We ran r²SCAN on ScPdSi (Pnma) and found that its formation energy is -1.0 eV per atom.

When 2H-CuScO2 is calculated with GGA-PBEsol, the formation energy is -2.4 eV per atom.

We ran r2SCAN+rVV10 on double perovskite NaLaMgTeO6 and found that its formation energy is -2.5 eV per atom.

We ran r²SCAN on InGa7N8 (F-43m) and found that its formation energy is -0.5 eV per atom.

We ran r²SCAN on Zr14Te13 (P-6m2) (non-spin-polarized) and found that its formation energy is -0.9 eV per atom.

We ran r²SCAN on LiLaCuGe2 (I-4m2) and found that its formation energy is -0.7 eV per atom.

We ran r²SCAN on Zr2TiN (C222_1) and found that its formation energy is -1.0 eV per atom.

We ran r²SCAN on Y2CuAg (P4/mmm) and found that its formation energy is -0.3 eV per atom.

When Zr5Zn4 (P6_3/mcm) is calculated with r²SCAN, the formation energy is -0.2 eV per atom.

When Sc32NiSb31 (Im-3m) is calculated with r²SCAN, the formation energy is -0.7 eV per atom.

We ran r²SCAN on Li2SrSe2 (P-3m1) and found that its formation energy is -1.8 eV per atom.

We ran HSEsol on Ca2Bi2O5 (P21/m) and found that its formation energy is -2.0 eV per atom.

When SrP2 (P2_1/c) is calculated with HSE, the formation energy is -0.9 eV per atom.

When Hf5CuPb3 (P6_3/mcm) is calculated with r²SCAN, the formation energy is -0.2 eV per atom.

We ran r²SCAN on Rb2CuF5 (Pnma) and found that its formation energy is -2.5 eV per atom.

When Zr5FeSb3 (P6_3/mcm) is calculated with r²SCAN, the formation energy is -0.7 eV per atom.

When Cs16OF15 (R-3m) is calculated with r²SCAN, the formation energy is -2.7 eV per atom.

We ran HSEsol on Tl24Hg7CdBr40 (I-4m2) and found that its formation energy is -0.8 eV per atom.

When Zr5Ge2Te2 (Cmce) is calculated with r²SCAN, the formation energy is -0.9 eV per atom.

We ran r²SCAN on Ti2PbC MAX phase and found that its formation energy is -0.7 eV per atom.

We ran r²SCAN on Fe2Co13 (P-1) and found that its formation energy is 0.0 eV per atom.

We ran r²SCAN on LiLa(CN2)2 (P21/m) and found that its formation energy is -0.9 eV per atom.

When ErCoGa (Pnma) is calculated with r2SCAN+rVV10, the formation energy is -0.5 eV per atom.

When NaNi3H6 (C2/m) is calculated with r²SCAN, the formation energy is -0.1 eV per atom.

When SrS2 (I4/mcm) is calculated with r2SCAN+rVV10, the formation energy is -1.7 eV per atom.

When Mo3Cr22Ni50 (P1) is calculated with r²SCAN, the formation energy is 0.0 eV per atom.

When Fe13Si3 (Pm-3m) is calculated with r²SCAN, the formation energy is -0.2 eV per atom.

We ran r2SCAN+rVV10 on Cu2MgSiTeSe3 (Pmn21) and found that its formation energy is -0.5 eV per atom.

We ran r2SCAN+rVV10 on Sr3B2S6 (C2/c) and found that its formation energy is -1.6 eV per atom.

We ran r²SCAN on NaTiSi2O6 (C2/c) and found that its formation energy is -3.0 eV per atom.

When Ho6As5Br (C2/m) is calculated with r²SCAN, the formation energy is -1.8 eV per atom.

When Hf8Sn7O32N (Fmmm) is calculated with r2SCANh, the formation energy is -2.5 eV per atom.